DFT results

Task: estimate the scalar-relativistic r2SCAN result for an isolated pair of neutral In and I atoms (lowest electronic state found, spin-unrestricted).
Answer: 2M_S at R = 2.4 Å 0.00

Task: estimate the scalar-relativistic MP2 result for a pair of neutral Fe and Ru atoms in vacuum (lowest unrestricted SCF solution located) (remark: unlike r2SCAN's).
Answer: 2M_S at R = 1.5 Å 0.00

Task: estimate the scalar-relativistic r2SCAN result for a pair of neutral O and Ca atoms in vacuum (lowest unrestricted SCF solution located) (remark: spin-contaminated, so the true ground state's may differ).
Answer: 2M_S at R = 0.4 Å 0.00, 2M_S at R = 0.45 Å 0.00 and 2M_S at R = 0.7 Å 0.00

Q: What does scalar-relativistic LDA give for a pair of neutral Ge and Cd atoms in vacuum (lowest unrestricted SCF solution located) (remark: the basis may hold a barely bound electron too tightly; unlike r2SCAN's)?
A: The 2M_S at R = 0.35 Å is 2.

Task: estimate the scalar-relativistic Hartree-Fock result for a pair of neutral O and Mn atoms in vacuum (lowest unrestricted SCF solution located) (remark: unlike r2SCAN's).
Answer: 2M_S at R = 0.8 Å 3, 2M_S at R = 0.9 Å 3, 2M_S at R = 1 Å 3 and 2M_S at R = 1.1 Å 5

Q: What does scalar-relativistic r2SCAN give for a pair of neutral S and Mn atoms in vacuum (lowest unrestricted SCF solution located)?
A: The 2M_S at R = 1.8 Å is 5.

Q: What does scalar-relativistic LDA give for a pair of neutral Ar and La atoms in vacuum (lowest unrestricted SCF solution located) (remark: unlike r2SCAN's)?
A: The 2M_S at R = 0.3 Å is 3, the 2M_S at R = 0.35 Å is 3, the 2M_S at R = 1.2 Å is 3, the 2M_S at R = 3 Å is 1, the 2M_S at R = 3.25 Å is 1 and the 2M_S at R = 3.5 Å is 1.

Q: What does scalar-relativistic r2SCAN give for an isolated pair of neutral Ga and Lu atoms (lowest electronic state found, spin-unrestricted)?
A: The 2M_S at R = 1.5 Å is 2, the 2M_S at R = 1.6 Å is 2, the 2M_S at R = 1.8 Å is 2 and the 2M_S at R = 2.4 Å is 2.

Q: What does scalar-relativistic r2SCAN give for an isolated atom of fluorine (unrestricted Kohn–Sham, lowest solution located)?
A: The net number of unpaired spins is 1 and the highest occupied orbital energy is -10.77 eV.

Task: estimate the scalar-relativistic r2SCAN result for a pair of neutral Co and Xe atoms in vacuum (lowest unrestricted SCF solution located).
Answer: 2M_S at R = 1.3 Å 1, 2M_S at R = 1.4 Å 1, 2M_S at R = 1.5 Å 1, 2M_S at R = 1.6 Å 1, 2M_S at R = 1.8 Å 1 and 2M_S at R = 2.2 Å 3

Task: estimate the scalar-relativistic CCSD(T) result for an isolated pair of neutral Br and Tc atoms (lowest electronic state found, spin-unrestricted) (remark: unlike r2SCAN's).
Answer: 2M_S at R = 1.5 Å 0.00

Q: What does scalar-relativistic r2SCAN give for a pair of neutral Na and Al atoms in vacuum (lowest unrestricted SCF solution located)?
A: The 2M_S at R = 0.8 Å is 2, the 2M_S at R = 0.9 Å is 2, the 2M_S at R = 1 Å is 2, the 2M_S at R = 1.1 Å is 2, the 2M_S at R = 1.2 Å is 2 and the 2M_S at R = 1.3 Å is 2.

Q: What does scalar-relativistic LDA give for a pair of neutral Cr and Te atoms in vacuum (lowest unrestricted SCF solution located) (remark: unlike r2SCAN's)?
A: The 2M_S at R = 1.6 Å is 2.

Q: What does scalar-relativistic r2SCAN give for an isolated pair of neutral Ru and Tl atoms (lowest electronic state found, spin-unrestricted)?
A: The 2M_S at R = 1.6 Å is 1, the 2M_S at R = 1.8 Å is 3, the 2M_S at R = 2 Å is 3, the 2M_S at R = 2.2 Å is 3 and the 2M_S at R = 2.4 Å is 3.

Task: estimate the scalar-relativistic CCSD(T) result for a pair of neutral Ar and Os atoms in vacuum (lowest unrestricted SCF solution located) (remark: unlike r2SCAN's).
Answer: 2M_S at R = 0.9 Å 0.00 and 2M_S at R = 2 Å 2

Task: estimate the scalar-relativistic MP2 result for an isolated pair of neutral H and La atoms (lowest electronic state found, spin-unrestricted) (remark: less sure, as one determinant describes the pair poorly; unlike r2SCAN's).
Answer: 2M_S at R = 0.125 Å 0.00

Task: estimate the scalar-relativistic LDA result for a pair of neutral H and Lu atoms in vacuum (lowest unrestricted SCF solution located) (remark: unlike r2SCAN's).
Answer: 2M_S at R = 0.5 Å 0.00

Task: estimate the scalar-relativistic MP2 result for a pair of neutral Fe and Os atoms in vacuum (lowest unrestricted SCF solution located) (remark: less sure, as one determinant describes the pair poorly; unlike r2SCAN's).
Answer: 2M_S at R = 1.4 Å 0.00, 2M_S at R = 1.6 Å 2 and 2M_S at R = 1.8 Å 0.00

Task: estimate the scalar-relativistic r2SCAN result for an isolated pair of neutral K and Sr atoms (lowest electronic state found, spin-unrestricted).
Answer: 2M_S at R = 1.3 Å 1, 2M_S at R = 1.4 Å 1, 2M_S at R = 1.5 Å 1, 2M_S at R = 1.6 Å 1, 2M_S at R = 1.8 Å 1 and 2M_S at R = 2 Å 1

Q: What does scalar-relativistic r2SCAN give for a pair of neutral Co and La atoms in vacuum (lowest unrestricted SCF solution located)?
A: The 2M_S at R = 1.8 Å is 0.00 and the 2M_S at R = 2 Å is 0.00.

Q: What does scalar-relativistic r2SCAN give for a pair of neutral Ru and Xe atoms in vacuum (lowest unrestricted SCF solution located)?
A: The 2M_S at R = 1 Å is 0.00, the 2M_S at R = 1.1 Å is 0.00, the 2M_S at R = 1.2 Å is 0.00, the 2M_S at R = 1.3 Å is 2, the 2M_S at R = 1.4 Å is 2 and the 2M_S at R = 1.5 Å is 2.

Task: estimate the scalar-relativistic MP2 result for a pair of neutral K and Rh atoms in vacuum (lowest unrestricted SCF solution located) (remark: unlike r2SCAN's).
Answer: 2M_S at R = 0.4 Å 0.00

Q: What does scalar-relativistic CCSD(T) give for a pair of neutral Si and Hf atoms in vacuum (lowest unrestricted SCF solution located) (remark: less sure, as one determinant describes the pair poorly; unlike r2SCAN's)?
A: The 2M_S at R = 1.6 Å is 0.00.

Task: estimate the scalar-relativistic CCSD(T) result for a pair of neutral Ag and Tl atoms in vacuum (lowest unrestricted SCF solution located) (remark: unlike r2SCAN's).
Answer: 2M_S at R = 1.6 Å 0.00